amorphous In-Ga-Zn oxide (In:Ga:Zn = 3:1:2), H atom (neighbours Zn at 1.68 Å (which has 3 O), In at 1.83 Å (5 O); nearest O at 2.51 and 2.55 Å) at an O vacancy holding one H (charge -1; as H on metal; the missing O was bonded to 3 In and 1 Zn; nearest metals Zn at 1.7 Å, In at 2.1 Å, In at 2.4 Å, In at 2.5 Å and In at 3.5 Å)
functional: r²SCAN
remark: such values missed their lab check, which had only other elements; a learned potential made the glass; it may ionize in a larger cell; metals trap two of the electrons, and in HSE06 such forms are almost never as stable as charge +1
²H QCC (C_Q): 0.055 MHz
asymmetry parameter of the nuclear quadrupole interaction: 0.58

amorphous HfO2 with 6.7 OH per 100 Å² of surface, reaction [C6H13S]* + HfCp(NMe2)3 → NMe2* + [C6H13S]Hf(C5H5)(NMe2)2 (HfCp(NMe2)3 = (cyclopentadienyl)tris(dimethylamido)hafnium) at a full inhibitor layer of hexanethiol (bound by HexSH + OH* → C6H13S* + H2O; 4.2 per nm²), lateral cell area: 1.19 nm²
functional: r2SCAN+rVV10
remark: not checked against measurements; one patch of a glass that a learned potential made; other bonds change too; the separated products may be too high
reaction energy from the separated reactants to the separated products: 1.00 eV

titanium nitride (TiN) (space group Fm-3m), (332) surface plane, unreconstructed stepped surface with N-terminated (111) terraces, edge termination favoured by PBEsol at midpoint chemical potentials, minimum coordination number 3 (on N), N-deficient by 0.67 atoms per period vs. bulk and terraces
functional: r2SCAN+rVV10 on rescaled PBEsol geometries
remark: not checked against measurements
work function Φ: 5.6 eV
measured: TiN (Fm-3m): work function = 3.75 eV

trimethyl(pyrrolidino)silane adsorbed on bare α-MoO3(010), coverage 0.77 per nm², reacted: its Si on 1 O, rearranged, and in the adsorbate 1 Si-C bond opened and 1 C-N bond formed
functional: RPBE-D3//r2SCAN+rVV10
remark: not checked against measurements; electrons probably enter the slab's conduction band, so it's sensitive to the cell and method; other products may be lower
E_ads for reactive adsorption from the gas phase (negative if exothermic): -2.06 eV

rocksalt magnesium oxide, B_Mg center, charge state -1, off-center B, free-carrier scattering neglected, defect concentration 1×10²⁰ cm⁻³
functional: HSE06 (partly with r2SCAN force constants) + T-matrix and Boltzmann transport
remark: the same calculation in r2SCAN missed its lab check on dopants that give free carriers
lattice thermal conductivity κ_L at 300 K in the mass-only approximation for defect scattering: 52.4 W/mK

bixbyite In2O3 (space group Ia-3), N on O's site, in its lowest form at each charge
functional: HSE06
remark: the supercell may bias an open shell's anisotropy; not checked against measurements
P_min (q = 0), lowest principal value of the elastic dipole tensor P_ij (P > 0 for expansion): 1.4 eV
middle principal value of the elastic dipole tensor P_ij at q = 0 (positive = expands the crystal): 1.9 eV
elastic dipole tensor, max. principal value (q = 0, > 0 for expansion): 4.8 eV

gas-phase DEA reaction BiF4 + e⁻ → BiF3⁻ + F
functional: PBE0-D3(BJ)//ωB97X-D3(BJ)
remark: not checked against measurements
thermochemical threshold at 0 K: -0.53 eV

the reaction Ti(N(CH3)2)2Cl2* → Ti(CH3NCH2)(N(CH3)2)Cl2* + H* on Al-terminated Al3Ti(110)
functional: RPBE//rev-vdW-DF2
remark: this method puts whole depositions too far uphill
ΔE_rxn (species adsorbed separately): 0.61 eV